β-Si3N4(0001) with 6.0 NH2/nm² and 6.0 NH/nm², gain peak (mostly the antisymmetric deformation of CH3 bonded to C) in the infrared difference spectrum (after less before, reacting groups only, field normal to the surface, 20 cm-1 line width) of the step N-H* + Hf(NEtMe)4 → N-Hf(NEtMe)3* + HNEtMe, in-plane cell area of 1.5 nm² by r2SCAN+rVV10 (remark: such values missed their lab check in r2SCAN+rVV10; the product may have lower forms) -> harmonic wavenumber 1493 cm-1